Simulation summary

Task: estimate the r²SCAN result for LuTaC2 (R-3m).
Answer: bulk modulus B_0 231 GPa

Task: estimate the r²SCAN result for Ni4Zn3Al (I4/mmm).
Answer: formation enthalpy -0.3 eV/atom

Task: estimate the r²SCAN result for LiHg2 (P6222).
Answer: bulk modulus B_0 34 GPa

Q: What does r²SCAN give for Hf2ReCu (Fm-3m)?
A: The calculated energy band gap is 0.0 eV.

Task: estimate the HSE06, on the structure from r2SCAN result for GdAgTi2O6 (Pmc2_1).
Answer: ε_∞ (HSE06) 5.39

Task: estimate the r²SCAN result for PbPoO3 (Cc).
Answer: shear modulus G 12 GPa and Young's modulus E 34 GPa

Q: What does r²SCAN give for Y5Ga2Pb13 (P4/mmm)?
A: The net magnetic moment μ is 0.0 μB per atom.

Task: estimate the r2SCAN+rVV10 result for ZnBeTe2 (P-4m2).
Answer: ρ 5.43 g/cc, E_hull (compound itself excluded from the hull) 18 meV atom⁻¹ and E_coh 3.12 eV/atom

Q: What does r²SCAN give for 1T-TaS2?
A: The ratio of the second-largest to the largest principal plasma energy is 1, the flat-surface absorptance averaged over the solar spectrum is 55 %, the daylight transmittance at a film thickness of 10 nm is 58 %, the −ε′/ε″ (633 nm) is 0.16, the reflectance R at λ = 633 nm is 45 % and the reflectivity difference ΔR between polarisations at λ = 633 nm is 33 points.

Q: What does r²SCAN give for Ta13Nb2 (P4_2/mnm)?
A: The ρ is 15.20 g/cc, the E_hull (compound itself excluded from the hull) is 10 meV atom⁻¹, the E_coh is 7.75 eV/atom and the density of states at the Fermi energy is 0.73 per eV per atom.

Task: estimate the r2SCAN+U result for Ni2VO4F (P2_1/c).
Answer: ρ 4.12 g/cc

Task: estimate the r²SCAN result for Sc3Zr5N8 (R-3m).
Answer: ρ 6.18 g/cc, E_hull (compound itself excluded from the hull) 25 meV atom⁻¹, E_coh 6.96 eV/atom and density of states at the Fermi energy 0.25 per eV per atom